Q: What does r2SCAN with the gap of HSE06, with independent particles give for SiSe2 (space group #82)?
A: The extinction coefficient k of the film at 193 nm is 1.48 and the Re(ñ) of the film at 193 nm is 2.21.

Task: estimate the r2SCAN with the gap of HSE06, with independent particles result for Tl2AgICl2 (space group #65).
Answer: extinction coefficient k of the film at 193 nm 1.51 and Re(ñ) of the film at 193 nm 1.79

Task: estimate the r2SCAN with the gap of HSE06, with independent particles result for LuBiCl6 (space group #5).
Answer: extinction coefficient k of the film at 193 nm 1.11 and Re(ñ) of the film at 193 nm 2.16

Task: estimate the r2SCAN+rVV10, with independent particles result for Re2AlB2 (space group #65).
Answer: extinction coefficient k of the film at 193 nm 2.15, Re(ñ) of the film at 193 nm 2.77 and film thickness required to reach an optical density of 3 at 193 nm 47 nm

Task: estimate the r2SCAN, with independent particles result for Fe5Ir3 (space group #65).
Answer: extinction coefficient k of the film at 193 nm 1.94, Re(ñ) of the film at 193 nm 1.20 and film thickness required to reach an optical density of 3 at 193 nm 57 nm

Task: estimate the r2SCAN+rVV10, with independent particles result for Ru4GaGe3 (space group #146).
Answer: extinction coefficient k of the film at 193 nm 2.45, Re(ñ) of the film at 193 nm 2.63 and film thickness required to reach an optical density of 3 at 193 nm 42 nm

Task: estimate the r2SCAN+U with the gap of HSE06, with independent particles result for ZnV2O6 (space group #60).
Answer: extinction coefficient k of the film at 193 nm 1.41 and Re(ñ) of the film at 193 nm 1.98

Q: What does r2SCAN+rVV10 with the gap of HSE06, with independent particles give for LiAgIn2S4 (space group I-4)?
A: The extinction coefficient k of the film at 193 nm is 1.26 and the Re(ñ) of the film at 193 nm is 2.57.

Task: estimate the r2SCAN, with independent particles result for BaIr2B2 (space group #139).
Answer: extinction coefficient k of the film at 193 nm 1.63, Re(ñ) of the film at 193 nm 2.06 and film thickness required to reach an optical density of 3 at 193 nm 65 nm

Task: estimate the r2SCAN, with independent particles result for Os2TaAl (space group #225).
Answer: extinction coefficient k of the film at 193 nm 2.75, Re(ñ) of the film at 193 nm 1.85 and film thickness required to reach an optical density of 3 at 193 nm 38 nm

Q: What does r2SCAN with the gap of HSE06, with independent particles give for RbGaS2 (space group #15)?
A: The extinction coefficient k of the film at 193 nm is 1.11 and the Re(ñ) of the film at 193 nm is 2.56.

Task: estimate the r2SCAN with the gap of HSE06, with independent particles result for BiSbCl6 (space group #31).
Answer: extinction coefficient k of the film at 193 nm 1.64 and Re(ñ) of the film at 193 nm 2.08